First-principles data

## rhombohedral ordered Cd0.8Hg0.2S0.8Se0.2(11-20) surface (R3m, #160), 8.3 Å film
N12 results
remark: doubtful: it includes the strain energy of another functional's geometry
E_surf: 0.26 J/m²